lanthanum fluorosulfide (LaSF) [#194]
functional: DFT (r2SCAN)
splitting of the top two valence bands: 0.00 eV

BaGeSe2 [Pmc21]
functional: r²SCAN+rVV10
splitting of the top two valence bands: 0.00 eV